First-principles data

Task: estimate the PBEsol on r²SCAN+rVV10 geometries result for the TiN/o-ZrO$_2$/TiN stack in short circuit ((001)-oriented Pca2_1 film, Ti-terminated (111) electrodes) (8 cation planes thick, rock-salt TiN strained to fit the film, abrupt single-domain model, polarization counted from cubic fluorite, with 1 O removed for each outermost cation at its top interface, polarized toward the top interface) (remark: not checked against measurements; the film became distorted at an interface; includes any change in the interface's reconstruction).
Answer: energy change from the stoichiometric interface (relative to O2 at 0 K, uncorrected) 5.23 eV per O removed